Calculated properties

We ran r2SCAN on Ag₂GaAl₂ [R-3m, rhombohedral] and found that its electric field gradient Vzz at Ag is -1.12 ×10²¹ V/m², its electric field gradient asymmetry η at the silver nucleus is 0.00, its electric field gradient Vzz at Ga is -6.62 ×10²¹ V/m², its electric field gradient asymmetry η at the gallium nucleus is 0.00, its magnitude of CQ(Ga) is 27.4 MHz and its highest nuclear quadrupole resonance frequency of gallium is 13.7 MHz.
We ran r2SCAN on Y₃Mg₃CuSn₂ [P-62m, hexagonal] and found that its electric field gradient Vzz at Cu is 0.61 ×10²¹ V/m², its electric field gradient asymmetry η at the copper nucleus is 0.00, its magnitude of CQ(Cu) is 3.27 MHz, its highest nuclear quadrupole resonance frequency of copper is 1.63 MHz, its electric field gradient Vzz at Sn is -8.81 ×10²¹ V/m² and its electric field gradient asymmetry η at the tin nucleus is 0.00.
When delafossite PdRhO₂ is calculated with r2SCAN, the electric field gradient Vzz at Rh is 1.89 ×10²¹ V/m², the electric field gradient asymmetry η at the rhodium nucleus is 0.00, the electric field gradient Vzz at O is 2.20 ×10²¹ V/m², the electric field gradient asymmetry η at the oxygen nucleus is 0.00, the magnitude of CQ(O) is 1.36 MHz and the highest nuclear quadrupole resonance frequency of oxygen is 0.409 MHz.
We ran r2SCAN+U on PbNi₂F₆ [P-31m, trigonal] and found that its electric field gradient Vzz at F is -6.87 ×10²¹ V/m² and its electric field gradient asymmetry η at the fluorine nucleus is 0.04.